compound  case  method  remark  result
amorphous 3:1:2 indium-gallium-zinc oxide  O atom (of a hydroxyl; neighbours Ga at 1.92 Å (which has 5 O), Zn at 2.07 Å (4 O), In at 2.52 Å (5 O); H at 0.992 Å; 0.99 Å from the defect) at interstitial H (charge +1; as a hydroxyl; nearest metals Zn at 2.3 Å, Ga at 2.4 Å, Zn at 2.7 Å, In at 2.8 Å and Ga at 2.9 Å)  HSE06 on r2SCAN geometries  such values missed their lab check; a learned potential made the glass  ¹⁷O quadrupolar coupling constant C_Q -5.10 MHz; EFG asymmetry parameter η 0.52
amorphous 2:1:1 indium-gallium-zinc oxide  O atom (bonded to 3 In; 3.39 Å from the defect) at interstitial H (charge +1; as a hydroxyl; nearest metals Ga at 2.3 Å, In at 2.4 Å, Ga at 2.5 Å, Ga at 2.8 Å and In at 3.0 Å)  r²SCAN  such values missed their lab check; a learned potential made the glass  ¹⁷O quadrupolar coupling constant C_Q 5.43 MHz; EFG asymmetry parameter η 0.43
amorphous 2:2:1 indium-gallium-zinc oxide  O atom (bonded to 1 In, 1 Ga and 1 Zn; 3.44 Å from the defect) at interstitial H (charge -1; as H on metal; nearest metals In at 1.8 Å, Ga at 1.9 Å, Zn at 3.3 Å, In at 3.4 Å and In at 3.4 Å)  HSE06 on r2SCAN geometries  such values missed their lab check; a learned potential made the glass; usually not the lowest form at this charge; includes a lasting rearrangement of the glass  ¹⁷O quadrupolar coupling constant C_Q 5.32 MHz
amorphous In-Ga-Zn oxide (In:Ga:Zn = 5:1:6)  O atom (bonded to 2 In and 1 Zn at 1.94 to 2.03 Å), defect-free, quenched sample 4  r²SCAN  such values missed their lab check; a learned potential made the glass  ¹⁷O quadrupolar coupling constant C_Q 5.15 MHz; EFG asymmetry parameter η 0.48